First-principles data

r2SCAN+rVV10 run on YBi2O4I (P4/mmm), (100) surface, against: water finished: ionisation energy IE at the slab's level of DFT = 5.24 eV, electron affinity (EA) from the exchange-correlation functional used for the slab = 3.35 eV
r2SCAN+rVV10 run on Cd2OCl2 (P-3m1), (0001) surface finished: ionisation energy IE at the slab's level of DFT = 7.91 eV, electron affinity (EA) from the exchange-correlation functional used for the slab = 6.14 eV
r2SCAN+rVV10 run on ThZnPN(112̄0) slab (R3̄m) finished: ionisation energy IE at the slab's level of DFT = 3.98 eV, electron affinity (EA) from the exchange-correlation functional used for the slab = 2.66 eV
r2SCAN+rVV10 run on Sc₂O₂Se(112̄0) slab (P3̄m1) finished: ionisation energy IE at the slab's level of DFT = 4.37 eV, electron affinity (EA) from the exchange-correlation functional used for the slab = 2.96 eV
r2SCAN+rVV10 run on tetragonal BiOCl (P4/nmm), (001) surface finished: ionisation energy IE at the slab's level of DFT = 7.78 eV, electron affinity (EA) from the exchange-correlation functional used for the slab = 4.80 eV
r2SCAN+rVV10 run on geikielite (MgTiO₃), (101̄4) surface plane, against: Si finished: ionisation energy IE at the slab's level of DFT = 7.68 eV, electron affinity (EA) from the exchange-correlation functional used for the slab = 3.62 eV
r²SCAN run on Cu2GaAlO4 (C2/m), (10-1) surface finished: ionisation energy IE at the slab's level of DFT = 5.06 eV, electron affinity (EA) from the exchange-correlation functional used for the slab = 3.29 eV
r2SCAN+rVV10 run on CaBiO₂Cl(001) slab (P2₁/m) finished: ionisation energy IE at the slab's level of DFT = 6.63 eV, electron affinity (EA) from the exchange-correlation functional used for the slab = 2.71 eV
r2SCAN+rVV10 run on sulvanite-type Cu₃TaTe₄(110) slab finished: ionisation energy IE at the slab's level of DFT = 4.60 eV, electron affinity (EA) from the exchange-correlation functional used for the slab = 3.33 eV
r²SCAN run on Al₂CO(010) slab (Pmc2₁) finished: ionisation energy IE at the slab's level of DFT = 4.16 eV, electron affinity (EA) from the exchange-correlation functional used for the slab = 1.16 eV
r2SCAN+rVV10 run on potassium copper bismuth oxide (K₆CuBiO₂) (C2/m), (100) surface plane finished: ionisation energy IE at the slab's level of DFT = 1.89 eV, electron affinity (EA) from the exchange-correlation functional used for the slab = 0.93 eV